First-principles data

HSE06 ΔSCF on r2SCAN geometries predicts that an oxygen self-interstitial in monoclinic hafnium oxide (space group P2_1/c, no. 14) (charge 0, on the O site with 3 Hf at 2.04 to 2.14 Å, atom: Hf with 8 O at 2.07 to 2.29 Å, 2.2 Å from the defect) (remark: such values missed their lab check, which had only other elements; the frozen core may make Hf's shifts 10 to 20% too large) has a Hf 4f BE shift vs. pristine crystal of 0.28 eV.